First-principles data

- a single Fe adatom at an A step (with a square microfacet) of Ir(111): RPBE adsorption energy difference between the foot of the step and the terrace (step minus terrace, negative if the step is favored) -1.033 eV
- one Bi adatom at the A step of Au(111), the step with a square microfacet: PBEsol adsorption energy difference between the foot of the step and the terrace (step minus terrace, negative if the step is favored) -0.862 eV
- one Bi adatom at the A step of Ag(111), the step with a square microfacet: PBEsol adsorption energy difference between the foot of the step and the terrace (step minus terrace, negative if the step is favored) -0.844 eV
- one W adatom at the triangular-microfaceted B step of the Al(111) surface: RPBE (remark: the adatom is metastable, as it's lower once it enters or rearranges the surface; the adatom is partly embedded, or the surface buckles under it) adsorption energy difference between the foot of the step and the terrace (step minus terrace, negative if the step is favored) -1.786 eV
- a single Hf adatom at a close-packed step of Pt(100): RPBE (remark: the adatom is metastable, as it's lower once it enters or rearranges the surface) adsorption energy difference between the foot of the step and the terrace (step minus terrace, negative if the step is favored) -0.425 eV
- one Ru adatom at the triangular-microfaceted B step of the Os(0001) surface: r²SCAN+rVV10 (remark: functionals disagree on its spin) adsorption energy difference between the foot of the step and the terrace (step minus terrace, negative if the step is favored) -0.730 eV
- a single W adatom at a close-packed step of Rh(100): RPBE (remark: the adatom is metastable, as it's lower once it enters or rearranges the surface) adsorption energy difference between the foot of the step and the terrace (step minus terrace, negative if the step is favored) -0.338 eV
- lone Ti adatom at a B-type step edge on the Ti(0001) surface: PBEsol (remark: functionals disagree on its spin) adsorption energy difference between the foot of the step and the terrace (step minus terrace, negative if the step is favored) -0.842 eV
- a single Nb adatom at an A step (with a square microfacet) of Cu(111): r²SCAN+rVV10 (remark: the adatom is metastable, as it's lower once it enters or rearranges the surface) adsorption energy difference between the foot of the step and the terrace (step minus terrace, negative if the step is favored) -1.018 eV
- single adatom of Ru at a step of type A (square microfacet) on Ru(0001), its edge row having Ni in every third site: r²SCAN+rVV10 (remark: functionals disagree on its spin; the slab's magnetism may be an artefact; the added element's arrangement is assumed) adsorption energy difference between the foot of the step and the terrace (step minus terrace, negative if the step is favored) -1.052 eV
- one In adatom at the A step of Re(0001), the step with a square microfacet: RPBE adsorption energy difference between the foot of the step and the terrace (step minus terrace, negative if the step is favored) -0.570 eV
- lone Zn adatom at a B-type step edge on the Zn(0001) surface: r²SCAN+rVV10 adsorption energy difference between the foot of the step and the terrace (step minus terrace, negative if the step is favored) -0.790 eV